Computed values

Task: estimate the hybrid DFT (HSE06) result for Ta at the Al position in AlN (charge 0, spin 1, about C3v symmetry, nucleus: Al with 4 N at 1.87 to 1.92 Å, 2.88 Å from the atom with the most spin, mean of 3 alike).
Answer: quadrupole coupling constant C_Q(²⁷Al) -3.50 MHz, asymmetry parameter of the electric-field-gradient (EFG) tensor 0.52, Voronoi atomic spin population ρ 0.034 electrons, s-projected spin magnetization within the atom's PAW sphere 0.002 electrons, site-projected net spin of p character (PAW sphere) 0.001 electrons and N_d↑ − N_d↓ in the atom's PAW sphere 0.008 electrons

Task: estimate the DD-PBE0 on HSE06 geometries result for a Co interstitial defect in sapphire (Al₂O₃) (charge +1, spin 1, about S6 symmetry, nucleus: Al with 6 O at 1.84 to 2.01 Å and 1 Co at 2.18 Å, 2.18 Å from the atom with the most spin, mean of 2 alike).
Answer: quadrupole coupling constant C_Q(²⁷Al) -5.22 MHz and Voronoi atomic spin population ρ -0.013 electrons